compound  space group  case  theory  remark  result
zinc-blende GaAs  F-43m  Be on Ga's site next to Si on Ga's site, charge 0, Cs symmetry, local vibrational mode: the highest of 6  r2SCAN  -  kinetic energy distribution (KED) fraction for the Be atom in the defect 0.93; fraction of the mode's kinetic energy on an As atom 2.28 Å from the defect's Be (larger fraction of 2 such atoms) 0.03; KE(As)/KE(mode) for As at 2.28 Å from defect Be (lower ratio of 2 such atoms) 0.03; angle of the mode eigenvector to a ⟨110⟩ axis at the defect's beryllium atom 0 degrees
Si3Ge (P-4m2) with Te on 1.04% of the Si sites (3.8×10²⁰ cm⁻³)  -  ordered alloy, periodic array of neutral dopants, site beside 2 Si and 2 Ge, at the undoped r2SCAN lattice, site symmetry mm2, no spin-orbit coupling  LAK on r²SCAN geometries  the same calculation in HSE06 missed its lab check; another form is close in energy, and other methods may prefer it; its carriers are neither clearly free nor bound  calculated ΔE$_{g}$ on doping (host-like band edges) -0.027 eV
an α-In2Se3-type monolayer of Ga2SeTe2 (Te-Ga-Se-Ga-Te from the bottom)  -  relaxed from a polar start, fourfold metal below and sixfold above  r²SCAN+rVV10  not checked against measurements; the polar form has no barrier to reversal; another form is lower than the polar one  thickness between the outermost atomic planes 6.53 Å; height of the middle anion above the metals' mean 0.390 Å; 2D electric polarization along the upward surface normal -8.37 pC/m; electrostatic potential step ΔV (upper minus lower vacuum) -0.946 V
As1 B1  F$\bar{4}$3m  C substituting for As at the (111) coherent twin boundary, polar rotation twin boundary, defect charge -1, with respect to the same defect in the bulk on the lower-energy side  r²SCAN (VASP)  not checked against measurements; uncertain by about 0.005 eV from the potential step across the fault  site energy ΔE in a hexagonal (h) stacking environment, 1.1 Å from the centre of the planar defect towards the cation-terminated face 0.112 eV; relative energy of the site in a cubic-stacked layer 1.7 Å from the fault centre towards the anion-terminated face 0.035 eV; site energy at 3.8 Å from the fault center toward the cation face (cubic stacking) 0.015 eV; relative energy of the site in a cubic-stacked layer 4.5 Å from the fault centre towards the anion-terminated face 0.028 eV; site energy at 6.6 Å from the fault center toward the cation face (cubic stacking) 0.003 eV